Computed values

According to r2SCAN, NiBiSe (Pmn2₁) has a formation energy of -0.25 eV/atom.

At the r2SCAN+rVV10 level, GaCa₂Br (P2₁/m) shows a formation energy of -1.17 eV/atom.

According to r2SCAN+U, Np₃SmK₄O₁₂ (P1̄) has a formation energy of -2.94 eV/atom.

According to r2SCAN, Rh₂GaNa₃O₆ (C2/m) has a formation energy of -1.59 eV/atom.

According to r2SCAN+rVV10, ThCdBa₂Te₅ (Cmc2₁) has a formation energy of -1.55 eV/atom.

At the r2SCAN level, Mg₂₃La₆ (Fm3̄m) shows a formation energy of -0.11 eV/atom.

According to r2SCAN+rVV10, Ba2BiAlS5 (Pnma) has a formation energy of -1.68 eV/atom.

According to r2SCAN+U+rVV10, MnHgBaCl₄ (P2₁/m) has a formation energy of -1.82 eV/atom.

According to r2SCAN, GaAg₂Sc₃ (P4/mmm) has a formation energy of -0.41 eV/atom.

According to r2SCAN, Pt₆Ge₂Si (P6̄2m) has a formation energy of -0.47 eV/atom.

At the r2SCAN+rVV10 level, GaY₄GeTe₂ (P2/m) shows a formation energy of -1.25 eV/atom.

At the r2SCAN level, Np₃Tl₄KO₁₂ (Im3̄m) shows a formation energy of -2.27 eV/atom.

At the r2SCAN level, Pt₅NiV₂ (Pbam) shows a formation energy of -0.48 eV/atom.

At the r2SCAN level, Ca₃Na₆P₄S₁₆ (R3m) shows a formation energy of -1.19 eV/atom.

At the r2SCAN+rVV10 level, NaCs₂GeAs₂ (Ibam) shows a formation energy of -0.49 eV/atom.

At the r2SCAN level, Sc₂CuNaSe₄ (Cmcm) shows a formation energy of -1.55 eV/atom.